Simulation summary

vacancy-compensated Gd-doped Pca2₁ ZrO₂, Gd on 6.25% of cation sites and vacancies on 1.56% of O sites, (111) film at -1% biaxial strain, one quasi-random Zr30Gd2O63 cell, uniform polarization reversal with oxygen crossing the cation planes, through Pbcm | GGA-PBEsol (remark: the same calculation in r2SCAN+rVV10 missed its lab check; real films switch at far lower fields) | intrinsic E_c from the steepest slope of the path (forward): 15.8 MV/cm | E_c,int from the path's maximum slope, backward direction: 14.2 MV/cm
polar orthorhombic (Pca21) Hf0.5Zr0.5O2 with Cd on 3.12% of the cation sites and compensating vacancies on 1.56% of the O sites, stress-free, one quasi-random Zr16Hf15CdO63 cell, uniform polarization reversal with oxygen crossing the cation planes, through Pbcm | LDA (remark: the same calculation in r2SCAN+rVV10 missed its lab check; real films switch at far lower fields) | intrinsic E_c from the steepest slope of the path (forward): 16.7 MV/cm | E_c,int from the path's maximum slope, backward direction: 16.7 MV/cm
orthorhombic Pca2_1 ZrO₂ with Y and Si on 12.5% and 6.25% of the cation sites and compensating V_O on 3.12% of the O sites, stress-free, one quasi-random Zr26Y4Si2O62 cell, uniform polarization reversal with oxygen crossing the cation planes, through Pbcm | r²SCAN+rVV10 (remark: this method missed its lab check; real films switch at far lower fields) | intrinsic E_c from the steepest slope of the path (forward): 17.9 MV/cm | E_c,int from the path's maximum slope, backward direction: 24.9 MV/cm
polar orthorhombic (Pca21) ZrO₂ with Ti on 6.25% of the cation sites, (111) film at +3% biaxial strain, one quasi-random Zr30Ti2O64 cell, uniform polarization reversal with the polar and spacer layers swapping roles | r²SCAN+rVV10 (remark: this method missed its lab check; the polar phase is strongly distorted; another path to the same state is lower; real films switch at far lower fields) | intrinsic E_c from the steepest slope of the path (forward): 9.9 MV/cm | E_c,int from the path's maximum slope, backward direction: 9.7 MV/cm
wurtzite-structure Al₀.₆₇Sc₀.₃₃N with 8.33% of its cation sites occupied by Ga, (0001) film at +2% biaxial strain, one quasi-random Al28Sc16Ga4N48 cell, uniform polarization reversal through the layered hexagonal structure | LDA (remark: the same calculation in r2SCAN+rVV10 missed its lab check; real films switch at far lower fields) | intrinsic E_c from the steepest slope of the path (forward): 11.2 MV/cm | E_c,int from the path's maximum slope, backward direction: 11.0 MV/cm
polar orthorhombic (Pca21) Hf₀.₅Zr₀.₅O₂ with Ce on 9.38% of the cation sites, stress-free, one quasi-random Zr15Hf14Ce3O64 cell, uniform polarization reversal with the polar and spacer layers swapping roles | GGA-PBEsol (remark: the same calculation in r2SCAN+rVV10 missed its lab check; another path to the same state is lower; real films switch at far lower fields) | intrinsic E_c from the steepest slope of the path (forward): 14.0 MV/cm | E_c,int from the path's maximum slope, backward direction: 14.0 MV/cm
vacancy-compensated Ba-doped Pca2₁ HfO₂, Ba on 3.12% of cation sites and vacancies on 1.56% of O sites, (001) film at +1% biaxial strain, one quasi-random Hf31BaO63 cell, uniform polarization reversal with the polar and spacer layers swapping roles | GGA-PBEsol (remark: the same calculation in r2SCAN+rVV10 missed its lab check; real films switch at far lower fields) | intrinsic E_c from the steepest slope of the path (forward): 18.5 MV/cm | E_c,int from the path's maximum slope, backward direction: 11.1 MV/cm
wurtzite-structure ZnO with 33.3% of its cation sites occupied by Mg, (0001) film at +3% biaxial strain, one quasi-random Zn32Mg16O48 cell, uniform polarization reversal through the layered hexagonal structure | r²SCAN+rVV10 (remark: this method missed its lab check; real films switch at far lower fields) | intrinsic E_c from the steepest slope of the path (forward): 8.7 MV/cm | E_c,int from the path's maximum slope, backward direction: 8.6 MV/cm
polar orthorhombic (Pca21) ZrO₂ with Te on 6.25% of the cation sites, stress-free, one quasi-random Zr30Te2O64 cell, uniform polarization reversal with the polar and spacer layers swapping roles | GGA-PBEsol (remark: the same calculation in r2SCAN+rVV10 missed its lab check; the saddle didn't fully converge; another path to the same state is lower; real films switch at far lower fields) | intrinsic E_c from the steepest slope of the path (forward): 15.9 MV/cm | E_c,int from the path's maximum slope, backward direction: 16.0 MV/cm
wurtzite-structure Al₀.₆₇Sc₀.₃₃N with 25% of its cation sites occupied by Ga, stress-free, one quasi-random Al20Sc16Ga12N48 cell, uniform polarization reversal through the layered hexagonal structure | r²SCAN (remark: the same calculation in r2SCAN+rVV10 missed its lab check; real films switch at far lower fields) | intrinsic E_c from the steepest slope of the path (forward): 17.0 MV/cm | E_c,int from the path's maximum slope, backward direction: 17.6 MV/cm
orthorhombic Pca2_1 Hf₀.₅Zr₀.₅O₂ with Ga and Sc on 6.25% and 6.25% of the cation sites and compensating V_O on 3.12% of the O sites, stress-free, one quasi-random Hf14Zr14Ga2Sc2O62 cell, uniform polarization reversal with oxygen crossing the cation planes, through Pbcm | r²SCAN+rVV10 (remark: this method missed its lab check; a more distorted form of the stress-free polar phase is lower; includes an atom's hop to another site; real films switch at far lower fields) | intrinsic E_c from the steepest slope of the path (forward): 14.7 MV/cm | E_c,int from the path's maximum slope, backward direction: 17.1 MV/cm
polar orthorhombic (Pca21) HfO2 with Ce on 6.25% of the cation sites, with the dopants filling adjacent cation planes in turn, normal to the polar phase's b axis, stress-free, Hf30Ce2O64 cell, uniform polarization reversal through the tetragonal structure | GGA-PBEsol (remark: the same calculation in r2SCAN+rVV10 missed its lab check; real films switch at far lower fields) | intrinsic E_c from the steepest slope of the path (forward): 16.4 MV/cm | E_c,int from the path's maximum slope, backward direction: 16.5 MV/cm
polar orthorhombic (Pca21) ZrO2 with La on 6.25% of the cation sites, Ce on 3.12% of the cation sites and compensating vacancies on 1.56% of the O sites, stress-free, one quasi-random Zr29La2CeO63 cell, uniform polarization reversal with the polar and spacer layers swapping roles | r²SCAN+rVV10 (remark: this method missed its lab check; real films switch at far lower fields) | intrinsic E_c from the steepest slope of the path (forward): 6.8 MV/cm | E_c,int from the path's maximum slope, backward direction: 5.2 MV/cm
wurtzite GaN co-doped with Zn on 2.08% of cation sites and O on 2.08% of anion sites, stress-free, one quasi-random Ga47ZnN47O cell, uniform polarization reversal through the layered hexagonal structure | GGA-PBEsol (remark: the same calculation in r2SCAN+rVV10 missed its lab check; real films switch at far lower fields) | intrinsic E_c from the steepest slope of the path (forward): 38.6 MV/cm | E_c,int from the path's maximum slope, backward direction: 38.5 MV/cm
orthorhombic Pca2_1 HfO₂ with Al and Sc on 3.12% and 3.12% of the cation sites and compensating V_O on 1.56% of the O sites, stress-free, one quasi-random Hf30AlScO63 cell, uniform polarization reversal through the tetragonal structure | r²SCAN (remark: the same calculation in r2SCAN+rVV10 missed its lab check; real films switch at far lower fields) | intrinsic E_c from the steepest slope of the path (forward): 21.4 MV/cm | E_c,int from the path's maximum slope, backward direction: 12.0 MV/cm
polar orthorhombic (Pca21) ZrO₂, (111) film at -2% biaxial strain, uniform polarization reversal through the tetragonal structure | LDA (remark: the same calculation in r2SCAN+rVV10 missed its lab check; real films switch at far lower fields) | intrinsic E_c from the steepest slope of the path (forward): 9.4 MV/cm | E_c,int from the path's maximum slope, backward direction: 9.4 MV/cm
ferroelectric orthorhombic (Pca2_1) HfO₂ with 3.12% uncompensated oxygen vacancies (per O site), (111) film at -2% biaxial strain, Hf32O62 cell, uniform polarization reversal with oxygen crossing the cation planes, through Pbcm | LDA (remark: the same calculation in r2SCAN+rVV10 missed its lab check; real films switch at far lower fields) | intrinsic E_c from the steepest slope of the path (forward): 15.1 MV/cm | E_c,int from the path's maximum slope, backward direction: 15.1 MV/cm
polar orthorhombic (Pca21) ZrO₂ with Ti on 18.8% of the cation sites, stress-free, one quasi-random Zr26Ti6O64 cell, uniform polarization reversal with oxygen crossing the cation planes, through Pbcm | GGA-PBEsol (remark: the same calculation in r2SCAN+rVV10 missed its lab check; real films switch at far lower fields) | intrinsic E_c from the steepest slope of the path (forward): 11.5 MV/cm | E_c,int from the path's maximum slope, backward direction: 11.6 MV/cm
polar orthorhombic (Pca21) Hf₀.₅Zr₀.₅O₂ with Ce on 6.25% of the cation sites, (111) film at -3% biaxial strain, one quasi-random Hf15Zr15Ce2O64 cell, uniform polarization reversal with oxygen crossing the cation planes, through Pbcm | r²SCAN+rVV10 (remark: this method missed its lab check; real films switch at far lower fields) | intrinsic E_c from the steepest slope of the path (forward): 15.5 MV/cm | E_c,int from the path's maximum slope, backward direction: 13.8 MV/cm
wurtzite Al0.83Sc0.17N with Y on 12.5% of the cation sites, stress-free, one quasi-random Al34Sc8Y6N48 cell, uniform polarization reversal through the layered hexagonal structure | GGA-PBEsol (remark: the same calculation in r2SCAN+rVV10 missed its lab check; real films switch at far lower fields) | intrinsic E_c from the steepest slope of the path (forward): 13.9 MV/cm | E_c,int from the path's maximum slope, backward direction: 15.5 MV/cm
polar orthorhombic (Pca21) HfO2 with Zr on 25% of the cation sites, with the dopants filling adjacent cation planes in turn, normal to the polar phase's a axis, stress-free, Hf24Zr8O64 cell, uniform polarization reversal through the tetragonal structure | GGA-PBEsol (remark: the same calculation in r2SCAN+rVV10 missed its lab check; real films switch at far lower fields) | intrinsic E_c from the steepest slope of the path (forward): 16.4 MV/cm | E_c,int from the path's maximum slope, backward direction: 16.1 MV/cm
vacancy-compensated La-doped Pca2₁ Hf₀.₅Zr₀.₅O₂, La on 6.25% of cation sites and vacancies on 1.56% of O sites, (111) film at -2% biaxial strain, one quasi-random Hf15Zr15La2O63 cell, uniform polarization reversal with oxygen crossing the cation planes, through Pbcm | LDA (remark: the same calculation in r2SCAN+rVV10 missed its lab check; real films switch at far lower fields) | intrinsic E_c from the steepest slope of the path (forward): 15.4 MV/cm | E_c,int from the path's maximum slope, backward direction: 15.2 MV/cm
wurtzite-structure GaN with 4.17% of its cation sites occupied by Lu, stress-free, one quasi-random Ga46Lu2N48 cell, uniform polarization reversal through the layered hexagonal structure | GGA-PBEsol (remark: the same calculation in r2SCAN+rVV10 missed its lab check; real films switch at far lower fields) | intrinsic E_c from the steepest slope of the path (forward): 37.5 MV/cm | E_c,int from the path's maximum slope, backward direction: 37.5 MV/cm
vacancy-compensated Sc-doped Pca2₁ Hf₀.₅Zr₀.₅O₂, Sc on 6.25% of cation sites and vacancies on 1.56% of O sites, (111) film at +2% biaxial strain, one quasi-random Hf15Zr15Sc2O63 cell, uniform polarization reversal with oxygen crossing the cation planes, through Pbcm | r²SCAN (remark: the same calculation in r2SCAN+rVV10 missed its lab check; real films switch at far lower fields) | intrinsic E_c from the steepest slope of the path (forward): 17.8 MV/cm | E_c,int from the path's maximum slope, backward direction: 17.8 MV/cm